We ran transition-state theory on ωB97M-V//r²SCAN+rVV10 with a CCSD(T) cluster correction on the ligand transfer F* + AlCl3 → Cl* + AlFCl2, which hands Cl to a top Si atom (originally bonded to 3 O and 1 F) on amorphous-phase SiO2, θ(F) = 4.1 nm⁻² (A = 1.45 nm² per surface cell) (remark: r2SCAN+rVV10 missed its lab check on barriers; a higher saddle may lie on the way; one patch of a glass that a learned potential made; the products lie above the transition state; the surface is metastable, as it has a lower form) and found that its log10 of the rate of crossing the barrier in s⁻¹ (from the gas at 1 Torr, per free site, 150 °C) is -3.9, its log10 of the rate of crossing the barrier in s⁻¹ (from the gas at 1 Torr, per free site, 250 °C) is -3.0, its log10 of the rate of crossing the barrier in s⁻¹ (from the gas at 1 Torr, per free site, 350 °C) is -2.4, its log10 of the rate constant of crossing the barrier in s⁻¹ (from the adsorbed state, 150 °C) is -1.7, its log10 of the rate constant of crossing the barrier in s⁻¹ (from the adsorbed state, 250 °C) is 0.9 and its log10 of the rate constant of crossing the barrier in s⁻¹ (from the adsorbed state, 350 °C) is 2.7.

We ran transition-state theory on RPBE//r²SCAN+rVV10 on the etch step (*Si)2(*SiCl)SiCl + H(g) → (*Si)(*SiCl)SiHCl + *Si• (H• breaking the Si-Si back bond) on Si(100)-(2×1), with one Cl on each dimer atom (1.18 nm² cell) (remark: r2SCAN+rVV10 missed its lab check on barriers; semilocal DFT tends to lower or remove radicals' barriers; the saddle may be that of another motion) and found that its log10 of the rate of crossing the barrier in s⁻¹ (from the gas at 1 Torr, per free site, 25 °C) is 2.4, its log10 of the rate of crossing the barrier in s⁻¹ (from the gas at 1 Torr, per free site, 250 °C) is 3.7 and its log10 of the rate of crossing the barrier in s⁻¹ (from the gas at 1 Torr, per free site, 600 °C) is 4.4.

When the etch step (*Ge)2(*GeH)Ge(SH) + HCl(g) → (*Ge)2(*GeH)GeCl + H2S(g) (HCl replacing SH) on germanium (100)-(2×1) surface whose dimers each carry one SH and one H, with SH always on the same side of the row (the Ge whose 2.27 Å bond is severed, initially bonded to S (2.27 Å) and Ge (2.45, 2.46, 2.51 Å), simulation cell of 1.28 nm²) is calculated with transition-state theory on HSE06-D3(BJ)//r²SCAN+rVV10 with a ωB97M-V cluster correction (remark: r2SCAN+rVV10 missed its lab check on barriers), the log10 of the rate of crossing the barrier in s⁻¹ (from the gas at 1 Torr, per free site, 25 °C) is -7.8, the log10 of the rate of crossing the barrier in s⁻¹ (from the gas at 1 Torr, per free site, 250 °C) is -3.4, the log10 of the rate of crossing the barrier in s⁻¹ (from the gas at 1 Torr, per free site, 600 °C) is -1.0, the log10 of the rate constant of crossing the barrier in s⁻¹ (from the adsorbed state, 25 °C) is -2.8, the log10 of the rate constant of crossing the barrier in s⁻¹ (from the adsorbed state, 250 °C) is 3.6 and the log10 of the rate constant of crossing the barrier in s⁻¹ (from the adsorbed state, 600 °C) is 7.0.